Task: estimate the RPBE on r²SCAN geometries result for the recoil ejection of F from the surface of aminated monoclinic HfO2(001), with 3.8 bridging NH2 and 3.8 bridging OH per nm², then modified (added HF: 0.9 per nm²) (kick along the outward normal to the F atom, which has 2 F-Hf bonds to the surface and lies 1.60 Å below the highest atom, 1.06 nm² cell at 0 K) (remark: not checked against measurements).
Answer: frozen-atom removal energy (to take neutral F far away with every atom frozen) 6.88 eV